First-principles data

| Compound | Case | Method | Remark | NQCC C_Q for Ga-71 [MHz] | EFG asymmetry parameter η |
|---|---|---|---|---|---|
| amorphous phase of InGaZnO4 (270 K/ps quench) | Ga atom (bonded to 4 O; 2.84 Å from the defect) at an O vacancy holding two H (charge 0; as two H on metals; the missing O was bonded to 2 In and 1 Ga; nearest metals Ga at 1.8 Å, In at 2.3 Å, Zn at 2.8 Å, In at 2.9 Å and Zn at 3.5 Å) | r²SCAN | such values missed their lab check; a learned potential made the glass; includes a lasting rearrangement of the glass | 17.1 | 0.67 |